DFT results

Compound; Space group; Case; Method; Nv*K* for electrons (n = 10²⁰ cm⁻³, T = 300 K); n-type power factor anisotropy at 300 K (best-axis peak over worst-axis value at the same doping); p-type Fermi surface complexity factor Nv*K* at 10²⁰ cm⁻³ and 300 K; Thermoelectric power factor (PF) anisotropy ratio, best/worst axis, with hole doping optimised for the best axis (T = 300 K)
Bi1 Li1 Te2; R-3m; temperature: 300, doping: 20; r2SCAN; 1.6; 200.2; 4.1; 1.3